DFT results

[MACE-MPA-0 (machine-learned potential)] silver antimony sulfide (1 0 0) (P2/c, No. 13), slab thickness = 9.8 Å: surface energy = 0.08 J/m2
[PET-MAD-S 1.6 (machine-learned potential)] HfVGe (1 0 0) (P4/nmm, No. 129), slab thickness = 14.6 Å: surface energy = 2.50 J/m2
[r²SCAN] Sn5STe4 (R-3m), (11-20) surface, 6.6 Å film (remark: doubtful: it includes the strain energy of another functional's geometry): surface energy = 0.33 J/m2
[r2SCAN+D3(BJ)] K2CdSnS4 (1 0 0) (C2, No. 5), slab thickness = 17.7 Å: surface energy = 0.38 J/m2
[TPSS] Ra2TeH2 (1 0 1) (I4/mmm, No. 139), slab thickness = 4.2 Å (remark: doubtful: it includes the strain energy of another functional's geometry): surface energy = 0.39 J/m2
[vdW-DF3-opt1] Au2Cu (10-10) (P-62m, No. 189), slab thickness = 19.5 Å (remark: doubtful: it includes the strain energy of another functional's geometry): surface energy = 1.32 J/m2
[GGA-PBEsol] Mn2CoAl (1 1 0) (P4mm, No. 99), slab thickness = 4.0 Å (remark: doubtful): surface energy = 2.41 J/m2
[r2SCAN+SOC] LaTiAlGe2 (1 0 0) (I-4m2, No. 119), slab thickness = 8.1 Å (remark: doubtful: it includes the strain energy of another functional's geometry): surface energy = 1.39 J/m2
[PET-MAD-S 1.6 (machine-learned potential)] MgSc5Ir4 (1 1 0) (P4/mmm, No. 123), slab thickness = 4.4 Å: surface energy = 1.60 J/m2
[optB88-vdW] Hf6GaP2 (10-10) (P-62m, No. 189), slab thickness = 12.3 Å (remark: doubtful: it includes the strain energy of another functional's geometry): surface energy = 1.94 J/m2
[HSE] InAl5As6 (C2), (100) surface, 6.1 Å film (remark: doubtful: it includes the strain energy of another functional's geometry): surface energy = 0.84 J/m2
[PET-OMAD-S (machine-learned potential)] Li2O (Pnma), (001) surface, 11.7 Å film: surface energy = 0.64 J/m2
[MACE-MPA-0 (machine-learned potential)] BaRuP (P4/nmm), (101) surface, 14.9 Å film: surface energy = 0.68 J/m2
[PBEsol+D3] MgZnSe2 (Pmc21), (010) surface, 7.1 Å film (remark: doubtful: it includes the strain energy of another functional's geometry): surface energy = 0.58 J/m2
[HSE] CdZn4SeTe4 (Imm2), (100) surface, 6.4 Å film: surface energy = 0.30 J/m2
[r2SCAN+rVV10] Rh8Co (1 1 0) (I4/mmm, No. 139), slab thickness = 11.3 Å (remark: not the ground state; doubtful: it includes the strain energy of another functional's geometry): surface energy = 2.85 J/m2
[r²SCAN] HfTiV2N4 (R3m), (11-20) surface, 6.0 Å film: surface energy = 2.39 J/m2
[SevenNet-0+D3(BJ) (machine-learned potential)] barium hexafluoronickelate(IV) (R-3m, No. 166), (11-20) face, slab thickness = 3.7 Å: surface energy = 0.36 J/m2
[GGA-PBEsol] Ir5Rh4 (0 0 1) (Immm, No. 71), slab thickness = 17.1 Å: surface energy = 3.22 J/m2
[BEEF-vdW] Pt2Pd5 (0 0 1) (C2/m, No. 12), slab thickness = 18.2 Å (remark: doubtful: it includes the strain energy of another functional's geometry): surface energy = 1.57 J/m2
[WC] Na3LiWO5 (1 1 0) (P-1, No. 2), slab thickness = 8.7 Å (remark: doubtful: it includes the strain energy of another functional's geometry): surface energy = 0.43 J/m2
[SevenNet-l3i5 (machine-learned potential)] SrMgTiPt2 (1 0 0) (I-4m2, No. 119), slab thickness = 8.5 Å: surface energy = 0.87 J/m2
[r2SCAN+SOC] Zr2AuC (0 0 1) (Cmcm, No. 63), slab thickness = 7.0 Å (remark: doubtful: it includes the strain energy of another functional's geometry): surface energy = 1.74 J/m2
[HSE] NbAu2Ag (R3m), (11-20) surface, 7.3 Å film (remark: doubtful: it includes the strain energy of another functional's geometry): surface energy = 1.31 J/m2
[HSE03+SOC] TiPt2 (Immm), (010) surface, 7.5 Å film (remark: doubtful: it includes the strain energy of another functional's geometry): surface energy = 2.72 J/m2
[SevenNet-l3i5 (machine-learned potential)] Nd2CN2O2 (P-3m1), (10-11) surface, 6.2 Å film: surface energy = 1.12 J/m2
[AM05] Ga3NPAs (0 1 0) (Imm2, No. 44), slab thickness = 3.7 Å (remark: doubtful: it includes the strain energy of another functional's geometry): surface energy = 0.51 J/m2
[LDA] PbO (P212121), (001) surface, 13.0 Å film (remark: doubtful: it includes the strain energy of another functional's geometry): surface energy = 0.28 J/m2
[SOGGA] YCoAl2 (0 0 1) (Cmcm, No. 63), slab thickness = 3.5 Å (remark: doubtful: it includes the strain energy of another functional's geometry): surface energy = 1.93 J/m2
[r2SCAN+SOC] MgZr (P4/nmm), (100) surface, 9.2 Å film (remark: doubtful: it includes the strain energy of another functional's geometry): surface energy = 1.48 J/m2
[GGA-PBEsol] SrFeO2Cl (1 0 0) (C2/m, No. 12), slab thickness = 9.5 Å (remark: not the ground state): surface energy = 0.51 J/m2
[PET-OMat-S (machine-learned potential)] Nb2Co3Zn2 (0001) (R-3m, No. 166), slab thickness = 12.6 Å: surface energy = 1.04 J/m2